DFT results

crystal, space group, case, functional, remark, "largest eigenvalue of κ_lat (r2SCAN, phonon BTE, T = 300 K) [W/(m K)]", "Tr(κ_L)/3 of the isotopically pure material at 300 K (BTE, r2SCAN functional) [W/(m K)]", "lattice contribution to the thermal conductivity along a at 300 K (Boltzmann transport, r2SCAN functional) [W/(m K)]", b-axis lattice thermal conductivity at 300 K from the Boltzmann transport equation with r2SCAN [W/(m K)], "c-axis phonon thermal conductivity κ_ph at T = 300 K (Boltzmann transport equation, r²SCAN meta-GGA) [W/(m K)]"
Cd4Mn8Se3S9, P-4m2, temperature: 300, r2SCAN, without scattering by spins, 5.08, 4.34, 5.08, 5.08, 2.75